Computed values

r²SCAN predicts that Ni2SiP5 (C2/m) has a magnetic moment of 0.00 μB per atom.

r²SCAN gives the (103) surface of RuMn2V5 (P4/mmm, No. 123) a surface energy of 2.87 J/m².

HSE06 gives SnTiCu2RbCsO6 (P21/m, No. 11) a calculated band gap of 2.52 eV.

HSE06 gives Li4MgSb2 (R-3m) a calculated band gap of 0.55 eV.

r²SCAN predicts that Al4Ni15Co25SrLiB12 (R3m, No. 160) has a formation energy of -0.21 eV per atom.

r²SCAN gives Ba7Sr6HgO28 (P1, No. 1) a magnetic moment of 0.00 μB per atom.

r²SCAN gives the (103) surface of Ga6CoSr (P4/mmm, No. 123) (spin polarization neglected) a surface energy of 1.07 J/m².

the study of doping limits (r2SCAN, against HSE06's band edges) gives Ti2ON2 (P1) a n-type doping limit below the conduction-band bottom of 0.04 eV and a p-type doping limit above the valence-band top of 1.99 eV.